Calculated properties

According to HSE06-D3(BJ)//r2SCAN+rVV10, (cyclopentadienyl)tris(dimethylamido)hafnium adsorbed on amorphous SiO2 with 4.1 OH per nm² (1.45 nm² cell) (remark: not checked against measurements; one patch of a glass that a learned potential made; the slab has a lower form) has an energy of molecular adsorption, with negative values meaning bound of -1.37 eV.